Calculated properties

LuMoO4 [C2/c] by r2SCAN+U => percent change of axes for 1 percent of volume (a) 0.32, percent change of axes for 1 percent of volume (b) 0.45, percent change of axes for 1 percent of volume (c) 0.23
Sc3S4 [C2/m] by DFT-r2SCAN => percent change of axes for 1 percent of volume (a) 0.38, percent change of axes for 1 percent of volume (b) 0.27, percent change of axes for 1 percent of volume (c) 0.38
CdIn2SiAs4 [I-42m] by r2SCAN+rVV10 => percent change of axes for 1 percent of volume (a) 0.32, percent change of axes for 1 percent of volume (c) 0.36
SrBi2O6 [P-31m] by DFT-r2SCAN => percent change of axes for 1 percent of volume (a) 0.14, percent change of axes for 1 percent of volume (c) 0.71
Bi2O2Se [C2/c] by r2SCAN+rVV10 => percent change of axes for 1 percent of volume (a) 0.64, percent change of axes for 1 percent of volume (b) 0.17, percent change of axes for 1 percent of volume (c) 0.23
Hf2Al [I4/mcm] by DFT-r2SCAN => percent change of axes for 1 percent of volume (a) 0.37, percent change of axes for 1 percent of volume (c) 0.26
Ba3(BO3)P [P63/mmc] by DFT-r2SCAN => percent change of axes for 1 percent of volume (a) 0.20, percent change of axes for 1 percent of volume (c) 0.60
Fe3Co [Cmmm] by DFT-r2SCAN => percent change of axes for 1 percent of volume (a) 0.36, percent change of axes for 1 percent of volume (b) 0.32, percent change of axes for 1 percent of volume (c) 0.32
DyCo2B2 [I4/mmm] by DFT-r2SCAN => percent change of axes for 1 percent of volume (a) 0.23, percent change of axes for 1 percent of volume (c) 0.54
Ba2CoGe2O7 [P-421m] by r2SCAN+U => percent change of axes for 1 percent of volume (a) 0.31, percent change of axes for 1 percent of volume (c) 0.37
weberite-type Ag2NiGaF7 by r2SCAN+U => percent change of axes for 1 percent of volume (a) 0.27, percent change of axes for 1 percent of volume (b) 0.28, percent change of axes for 1 percent of volume (c) 0.46
stibnite Sb2S3 [Pnma] by r2SCAN+rVV10 => percent change of axes for 1 percent of volume (a) 0.59, percent change of axes for 1 percent of volume (b) 0.06, percent change of axes for 1 percent of volume (c) 0.36
CuMnCrS4 [Imma] by DFT-r2SCAN => percent change of axes for 1 percent of volume (a) 0.36, percent change of axes for 1 percent of volume (b) 0.33, percent change of axes for 1 percent of volume (c) 0.31
PbSnTe2 [R-3m] by r2SCAN+rVV10 => percent change of axes for 1 percent of volume (a) 0.34, percent change of axes for 1 percent of volume (c) 0.32
AgAsF6 [R-3] by DFT-r2SCAN => percent change of axes for 1 percent of volume (a) 0.36, percent change of axes for 1 percent of volume (c) 0.28
Zr3TaC4 [Cmmm] by DFT-r2SCAN => percent change of axes for 1 percent of volume (a) 0.33, percent change of axes for 1 percent of volume (b) 0.34, percent change of axes for 1 percent of volume (c) 0.33
LaPtAl [Pnma] by DFT-r2SCAN => percent change of axes for 1 percent of volume (a) 0.27, percent change of axes for 1 percent of volume (b) 0.32, percent change of axes for 1 percent of volume (c) 0.41
Bi4InSe7 [P-3m1] by r2SCAN+rVV10 => percent change of axes for 1 percent of volume (a) 0.20, percent change of axes for 1 percent of volume (c) 0.61
Dy3GaO6 [Cmc21] by DFT-r2SCAN => percent change of axes for 1 percent of volume (a) 0.35, percent change of axes for 1 percent of volume (b) 0.39, percent change of axes for 1 percent of volume (c) 0.26
double perovskite Ca2ScSbO6 by DFT-r2SCAN => percent change of axes for 1 percent of volume (a) 0.34, percent change of axes for 1 percent of volume (b) 0.30, percent change of axes for 1 percent of volume (c) 0.35
brookite (TiO2) by DFT-r2SCAN => percent change of axes for 1 percent of volume (a) 0.33, percent change of axes for 1 percent of volume (b) 0.31, percent change of axes for 1 percent of volume (c) 0.36
LiYP4O12 [C2/c] by DFT-r2SCAN => percent change of axes for 1 percent of volume (a) 0.26, percent change of axes for 1 percent of volume (b) 0.32, percent change of axes for 1 percent of volume (c) 0.47
rhombohedral double perovskite Ba2BiSbO6 by DFT-r2SCAN => percent change of axes for 1 percent of volume (a) 0.30, percent change of axes for 1 percent of volume (c) 0.39
Pb4Zr3TiO12 [Pm] by DFT-r2SCAN => percent change of axes for 1 percent of volume (a) 0.45, percent change of axes for 1 percent of volume (b) 0.23, percent change of axes for 1 percent of volume (c) 0.32
Sr2NI [R-3m] by r2SCAN+rVV10 => percent change of axes for 1 percent of volume (a) 0.32, percent change of axes for 1 percent of volume (c) 0.37
ZrGe2 [Cmcm] by DFT-r2SCAN => percent change of axes for 1 percent of volume (a) 0.30, percent change of axes for 1 percent of volume (b) 0.43, percent change of axes for 1 percent of volume (c) 0.27
TiP-type ZrAs by DFT-r2SCAN => percent change of axes for 1 percent of volume (a) 0.37, percent change of axes for 1 percent of volume (c) 0.26
D019 Fe3Ge [P63/mmc] by DFT-r2SCAN => percent change of axes for 1 percent of volume (a) 0.35, percent change of axes for 1 percent of volume (c) 0.30
ZrSnS3 [Pnma] by r2SCAN+rVV10 => percent change of axes for 1 percent of volume (a) 0.43, percent change of axes for 1 percent of volume (b) 0.12, percent change of axes for 1 percent of volume (c) 0.45
Ho(CH3ON)2(HCO2)3 [C2] by DFT-r2SCAN => percent change of axes for 1 percent of volume (a) 0.13, percent change of axes for 1 percent of volume (b) 0.60, percent change of axes for 1 percent of volume (c) 0.24
triclinic CuWO4 [P-1] by DFT-r2SCAN => percent change of axes for 1 percent of volume (a) 0.53, percent change of axes for 1 percent of volume (b) 0.16, percent change of axes for 1 percent of volume (c) 0.46
delta2-MoN by DFT-r2SCAN => percent change of axes for 1 percent of volume (a) 0.38, percent change of axes for 1 percent of volume (c) 0.23